Formula & System & Functional & Shortest Ta-Ni bond length between adsorbate and surface [angstrom] & Shortest Cl-Ni bond length between adsorbate and surface [angstrom] & Largest change in d(Ta–Cl) from the free to the adsorbed molecule [angstrom] \\
\hline
TaCl5 adsorbed on bare Ni(111) & coverage 1.20 per nm², intact & r2SCAN+rVV10 & 2.35 & 2.31 & 0.269 \\